Computed values

Formula; Case; Method; Remark; Result
isolated neutral He–N diatomic system; lowest electronic state found, classical scattering, repulsive part of the potential, N projectile on a stationary He target, lab-frame energy; scalar-relativistic r²SCAN; not checked against measurements; "nuclear stopping power per unit atomic number density at 450 eV 88.8 eV Å²; nuclear stopping power per unit atomic number density at 1350 eV 119 eV Å²; nuclear stopping power per unit atomic number density at 4499 eV 118 eV Å²; nuclear stopping power per unit atomic number density at 13498 eV 85.9 eV Å²"
an extra Bi atom in organosilicate glass (SiCOH) with CH2 as a quarter of its bridges; Fermi level at mid-gap; PBEsol on r²SCAN geometries; "not checked against measurements; the glass is a bond-switching model"; most stable charge state 0.00 e